Within harmonic transition-state theory on RPBE//rev-vdW-DF2, the dissociation of adsorbed CH₃CH into adsorbed CH₂CH and H on Ir(100) is found to have a log10 of the forward rate constant in s⁻¹ (200 °C) of 6.4, a log10 of the forward rate constant in s⁻¹ (300 °C) of 7.5, a log10 of the forward rate constant in s⁻¹ (400 °C) of 8.3 and a log10 of the backward rate constant in s⁻¹ (300 °C, per site at unit coverages) of 4.2.
the HfI₂ + H → HfI + HI reaction with all species adsorbed on Hf/N-terminated HfN(100) was studied in harmonic transition-state theory on r2SCAN+rVV10//rev-vdW-DF2 (remark: the same calculation in rev-vdW-DF2 missed its lab check on barriers; freeing the products takes more than this barrier; a reactant or product has no intact minimum), where its log10 of the forward rate constant in s⁻¹ (200 °C, per site at unit coverages) equals -21.5, its log10 of the forward rate constant in s⁻¹ (300 °C, per site at unit coverages) equals -15.4 and its log10 of the forward rate constant in s⁻¹ (400 °C, per site at unit coverages) equals -11.2.